{"compound": "ReO3⁺ + NH2 + 2e⁻ channel in electron ionization of gas-phase ReO3(NH2)", "method": "PBE0-D3(BJ)//ωB97X-D3(BJ)", "remark": "not checked against measurements", "thermochemical threshold energy at 0 K [eV]": 14.61}
{"compound": "cyclo[CH(SiI2)CHCHCHCH]* → Cp* + SiI2* (* = adsorbed) on Si-terminated tetragonal MoSi2(112)", "method": "RPBE//rev-vdW-DF2", "remark": "not checked against measurements; the surface itself rearranges; a pose with a barely broken bond is lower", "reaction energy (each species adsorbed separately) [eV]": 0.20}
{"compound": "the reaction SiClI2* → SiClI* + I* on Si-terminated NiSi2(111)", "method": "harmonic transition-state theory on r2SCAN+rVV10//rev-vdW-DF2", "remark": "the same calculation in rev-vdW-DF2 missed its lab check on barriers", "log10 of the forward rate constant in s⁻¹ (200 °C)": 5.8, "log10 of the forward rate constant in s⁻¹ (300 °C)": 7.0, "log10 of the forward rate constant in s⁻¹ (400 °C)": 7.9, "log10 of the backward rate constant in s⁻¹ (300 °C, per site at unit coverages)": 6.4}
{"compound": "titanium at the Σ11 [1-10](113) symmetrical tilt grain boundary in body-centered cubic molybdenum", "system": "substituting for Mo, 1.01 solute atoms per nm²", "method": "LAK + Landauer transport", "remark": "the same calculation in r2SCAN missed its lab check on pure metals' clean boundaries; may not be converged", "specific resistance added to the clean boundary's [fΩ m²]": -0.002, "specific resistance [fΩ m²]": 0.908, "mean electron reflection probability [%]": 51.6, "Landauer conductance per area [×10¹⁵ S/m²]": 0.5686}
{"compound": "Si", "system": "interstitial Ni atom (Ni_{i}), neutral, 1e20 defects/cm³", "method": "HSE06 (partly with r2SCAN force constants) + T-matrix and Boltzmann transport", "remark": "the same calculation in r2SCAN missed its lab check; rough, as an atom is too loosely held to be harmonic", "lattice thermal conductivity at 300 K (with only the defect's force-constant change, as if it had no mass) [W/(m K)]": 126}
{"compound": "Li-In co-doped wurtzite ZnO with 4.17% Li and 4.17% In on the cation sites", "system": "stress-free, one quasi-random Zn44Li2In2O48 cell", "method": "r2SCAN+rVV10", "remark": "not checked against measurements", "static permittivity perpendicular to c (at fixed strain)": 8.86, "static permittivity along c (at fixed strain)": 9.80}
{"compound": "clean CoSi2(111) with the surface stacking sequence Si/Co/Si", "system": "N atom (bonded to 2 H and C, and to Si of the surface) of intact adsorbed aniline, coverage 0.91 per nm²", "method": "r2SCAN on r2SCAN+rVV10 geometries", "Bader charge of N (ground state) [e]": -1.39, "Bader charge of N (with the core hole, counting its charge) [e]": -1.38, "adsorbate's gain of Bader electrons with the core hole (which overstates the charge transfer)": 0.37}
{"compound": "reaction Co(tmeda)(C2H5)Cl* → Co(tmeda)(C2H4)Cl* + H* on Al/Co-terminated CoAl(110)", "system": "tmeda: tetramethylethylenediamine", "method": "optB88-vdW//rev-vdW-DF2", "remark": "the same calculation in rev-vdW-DF2 missed its lab check; the program warned about an electronic state", "activation barrier from the adsorbed reactant [eV]": 0.35}
{"compound": "a-Si3N4 with 4.3 NH2/nm² and 4.3 NH/nm²", "system": "reaction MoCl5 → MoCl5* (in which the surface's Si-N bond parts), 1.16 nm² cell, gas at 10 Pa", "method": "transition-state theory on HSE06-D3(BJ)//r2SCAN+rVV10", "remark": "r2SCAN+rVV10 missed its lab check on sticking probabilities; includes a surface proton's move; its edge-sharing tetrahedra may be unusually reactive; one patch of a glass that a learned potential made; the product can fall back, so it assumes a further step that takes 1 s; the slab has a lower form; with estimated vibrations", "log10 of the net rate per site in s⁻¹, ignoring competing reactions (150 °C)": -10.8, "log10 of the net rate per site in s⁻¹, ignoring competing reactions (250 °C)": -8.7, "log10 of the net rate per site in s⁻¹, ignoring competing reactions (350 °C)": -7.3, "log10 of the net rate per site in s⁻¹, ignoring competing reactions (450 °C)": -6.3}
{"compound": "InGaZnO4 with an amorphous structure", "system": "O atom (neighbours Ga at 1.82 Å (which has 4 O), In at 2.10 Å (4 O), In at 2.11 Å (6 O)), defect-free, quenched sample 7, 1 eV broadening, energy scale calibrated to ZnO's measured peak", "method": "LAK with a full core hole on r2SCAN geometries", "remark": "such values missed their lab check; a learned potential made the glass", "onset of the O K-edge absorption (where the cross-section reaches 0.25 Mb) [eV]": 532.04, "centroid of the O K-edge absorption (over 528 to 548 eV) [eV]": 538.30, "peak energy of the O K-edge absorption (1st of 3 peaks) [eV]": 533.6, "peak energy of the O K-edge absorption (2nd of 3 peaks) [eV]": 536.2, "peak energy of the O K-edge absorption (3rd of 3 peaks) [eV]": 545.7}
{"compound": "NiAl", "space_group": "Pm-3m", "system": "W-for-Ni substitution (W_{Ni})", "method": "r2SCAN + defect scattering theory", "remark": "not checked against measurements", "residual resistivity in the dilute limit [μΩ cm per at.%]": 14.5}
{"compound": "ZnTe", "space_group": "F-43m", "system": "H migration by the interstitial mechanism, path: the lowest for long-range travel, charge -1", "method": "DFT-r2SCAN", "remark": "a rival form or path lies close; not checked against measurements", "lowest principal value of the saddle's elastic dipole less the ground state's orientation average (positive if it expands the crystal) [eV]": -6.0, "middle principal value of the saddle's elastic dipole less the ground state's orientation average (positive if it expands the crystal) [eV]": -5.9, "highest principal value of the saddle's elastic dipole less the ground state's orientation average (positive if it expands the crystal) [eV]": 9.1}
{"compound": "GaP", "system": "Ta-for-Ga substitution (Ta_{Ga}), neutral, 2 unpaired electrons", "method": "r2SCAN + T-matrix and Boltzmann transport", "remark": "this method missed its lab check; leaves out scattering by the defect's spin or reorientation", "lattice thermal conductivity at 300 K (1e17 defects/cm³) [W/(m K)]": 103, "lattice thermal conductivity at 300 K (1e18 defects/cm³) [W/(m K)]": 97.3, "lattice thermal conductivity at 300 K (1e19 defects/cm³) [W/(m K)]": 71.5, "lattice thermal conductivity at 300 K (1e20 defects/cm³) [W/(m K)]": 36.5, "lattice thermal conductivity at 300 K (1e21 defects/cm³) [W/(m K)]": 14.6}
{"compound": "tantalum and nitrogen co-doped monoclinic Hf0.5Zr0.5O2 (P21/c) with cation-site and anion-site dopant fractions of 3.12% and 1.56% respectively", "system": "stress-free, one quasi-random Zr16Hf15TaO63N cell", "method": "r2SCAN+rVV10", "effective coordination number of Ta": 6.6, "mean bond length of Ta [Å]": 2.063, "effective coordination number of Hf": 6.7, "mean bond length of Hf [Å]": 2.128, "effective coordination number of Zr": 6.7, "mean bond length of Zr [Å]": 2.140}
{"compound": "amorphous 4:1:1 indium-gallium-zinc oxide", "system": "In atom (bonded to 6 O at 2.11 to 2.31 Å), defect-free, quenched sample 2", "method": "HSE06 on r2SCAN geometries", "remark": "such values missed their lab check, which had only other elements; a learned potential made the glass", "quadrupole coupling C_Q of ¹¹⁵In [MHz]": 235}
{"compound": "reaction Si(CH3)(N(C(CH3)(NCH(CH3)2))(CH(CH3)2))* → iPr-amd* + SiCH3* on Co(0001)", "system": "iPr-amd: N,N'-diisopropylacetamidinate", "method": "RPBE//rev-vdW-DF2", "activation barrier from the adsorbed reactant [eV]": 0.43}
{"compound": "GaAs", "space_group": "F-43m", "system": "CTB on (111), a rotation twin, under 2% compressive biaxial strain in the plane, repeated every 36 Å", "method": "HSE06 on r2SCAN geometries", "remark": "not checked against measurements", "theoretical band gap without the fault [eV]": 1.505}
{"compound": "Al(CH3)* → Al* + CH3* on Rh(211)", "method": "RPBE//rev-vdW-DF2", "remark": "this method puts whole depositions too far uphill", "reaction energy (each species adsorbed separately) [eV]": 0.16}
{"compound": "Zn-Ti co-doped wurtzite GaN with 12.5% Zn and 12.5% Ti on the cation sites", "system": "stress-free, one quasi-random Ga36Zn6Ti6N48 cell", "method": "DFT-PBEsol", "remark": "not checked against measurements", "static permittivity perpendicular to c (at fixed strain)": 11.66, "static permittivity along c (at fixed strain)": 13.84}
{"compound": "second intermediate in the aqueous cleavage of the Si-O bond of SiH2(OSiH3)-OSiH3 (a cluster model of hydrogen silsesquioxane) by H3PO4", "system": "3 further explicit waters, etchant at 1 mol/L, associative path; at this point: adduct", "method": "ωB97M-V/SMD//B3LYP-D4", "Si-O Wiberg bond order (bond to the leaving group)": 0.15, "intrinsic atomic orbital charge on the central Si [e]": 1.36, "intrinsic atomic orbital charge on the leaving O [e]": -0.88}
{"compound": "amorphous 2:1:1 indium-gallium-zinc oxide", "system": "O atom (bonded to 2 In, 1 Ga and 1 Zn; to 1 In, 1 Ga and 1 Zn without the defect; 2.58 Å from the defect) at an O vacancy holding one H (charge -1; as H on metal; the missing O was bonded to 1 In and 2 Ga; nearest metals Ga at 1.9 Å, In at 2.0 Å, Ga at 2.7 Å, Zn at 3.1 Å and Zn at 3.3 Å)", "method": "LAK on r2SCAN geometries", "remark": "such values missed their lab check; a learned potential made the glass; it may ionize in a larger cell; metals trap two of the electrons, and in HSE06 such forms are almost never as stable as charge +1", "quadrupole coupling C_Q of ¹⁷O [MHz]": 2.26}
{"compound": "the gas-phase dissociative ionization e⁻ + SiH3(NEt2) → SiH2(NEt2) + H⁺ + 2 e⁻", "method": "ωB97M-V//ωB97X-D3(BJ)", "remark": "not checked against measurements", "thermochemical threshold energy at 0 K [eV]": 17.24}
{"compound": "gas-phase ion-pair formation e⁻ + PH(NHMe)2 → PH(NHMe)⁻ + NHMe⁺ (rearranged) + e⁻", "method": "CCSD(T)//ωB97X-D3(BJ)", "remark": "not checked against measurements", "thermochemical threshold energy at 0 K [eV]": 8.42}
{"compound": "N2O adsorbed on Ru(0001), with a quarter layer of O in hcp hollows (2×2)", "system": "coverage 0.99 per nm², reacted: split into N2 (on Ru) and O (on Ru), 1 N-O bond opened", "method": "r2SCAN+rVV10", "remark": "not checked against measurements; other products may be lower", "reactive adsorption energy from the gas (negative if exothermic) [eV]": -3.88}
{"compound": "amorphous 10:1:1 indium-gallium-zinc oxide", "system": "O atom (neighbours In at 2.17 Å (which has 6 O), In at 2.23 Å (5 O), In at 2.23 Å (5 O), In at 2.27 Å (6 O)), defect-free, quenched sample 4, 1 eV broadening, energy scale calibrated to ZnO's measured peak", "method": "r2SCAN with a full core hole", "remark": "such values missed their lab check; a learned potential made the glass", "onset of the O K-edge absorption (where the cross-section reaches 0.25 Mb) [eV]": 531.00, "centroid of the O K-edge absorption (over 528 to 548 eV) [eV]": 538.27, "peak energy of the O K-edge absorption (1st of 2 peaks) [eV]": 532.6, "peak energy of the O K-edge absorption (2nd of 2 peaks) [eV]": 538.2}
{"compound": "amorphous 1:4:1 indium-gallium-zinc oxide", "system": "Ga atom (bonded to 6 O; 2.56 Å from the defect) at an O vacancy holding two H (charge +2; as one H on metal and a hydroxyl; the missing O was bonded to 3 Ga; nearest metals Ga at 1.8 Å, Ga at 2.4 Å, Ga at 2.8 Å, Ga at 2.9 Å and Ga at 3.1 Å)", "method": "DFT-r2SCAN", "remark": "such values missed their lab check; a learned potential made the glass", "quadrupole coupling C_Q of ⁷¹Ga [MHz]": -11.6, "field-gradient asymmetry η": 0.68}
{"compound": "Al2O3-on-GaN heterostructure with (0001) substrate orientation", "system": "Al atom (bonded to 4 O at 1.86 to 2.05 Å; 1.7 Å from the defect's centre; 4.1 Å into the amorphous Al2O3 from the interface at the Ga face (0001) of GaN) at an O vacancy (charge 0; 3.6 Å into the amorphous Al2O3 from the interface at the Ga face (0001) of GaN) in a stack", "method": "r2SCAN ΔSCF on HSE06 geometries", "remark": "atoms' shifts narrowly missed their lab check; one small model of the interface; the glass has partly ordered; the frozen core made Al's shifts 12% off in test molecules", "core-level Al 2p binding-energy shift (relative to the same atom without the defect) [eV]": -1.01}
{"compound": "Ag", "system": "Co–vacancy complex (Co_{Ag}–V_{Ag}), in the lowest form on its migration path", "method": "RPBE", "remark": "a rival form or path lies close; the same calculation in PBEsol missed its lab check", "isotropic principal value of the elastic dipole (positive if it expands the crystal) [eV]": -4.9}
{"compound": "adsorbed cyclic C(CHCH3)CCHCHCH on the NiSi(111) surface exposing both Ni and Si", "method": "rev-vdW-DF2", "shortest bond from adsorbate C to surface Si [Å]": 1.91, "shortest bond from adsorbate C to surface Ni [Å]": 2.06, "longest C-C bond length within the adsorbate [Å]": 1.54}
{"compound": "gas-phase electron-impact dissociative ionization AcOH + e⁻ → H⁺ + OAc + 2e⁻", "system": "parent molecule: acetic acid", "method": "PBE0-D3(BJ)//ωB97X-D3(BJ)", "thermochemical threshold energy at 0 K [eV]": 18.06}
{"compound": "W(111)/Pca2_1-ZrO2(111)/W(111) junction in short circuit", "system": "6 cation planes thick, bcc W strained to fit the film, abrupt single-domain model, polarization counted from cubic fluorite", "method": "LDA on r2SCAN+rVV10 geometries", "remark": "not checked against measurements; the electrode is strained by up to 7.2%", "out-of-plane electric field in the film (negative if it opposes the polarization) [MV/cm]": 1.1}
{"compound": "H⁻ + GaCl⁺ ion-pair channel of gas-phase GaHCl under electron impact", "method": "ωB97M-V//ωB97X-D3(BJ)", "remark": "not checked against measurements", "thermochemical threshold energy at 0 K [eV]": 10.08}